{"formula": "HfZr2N3", "sg": "P-3m1, #164", "xc": "vdW-DF-C09", "remark": "doubtful: it includes the strain energy of another functional's geometry", "formation energy from the elements [eV per atom]": -2.3}
{"formula": "δ-Al3Ni2", "sg": "P-3m1", "experiment": "formation enthalpy -67.5 kcal/mol (298 K)", "xc": "SevenNet-0 (machine-learned potential)", "formation energy from the elements [eV per atom]": -0.6}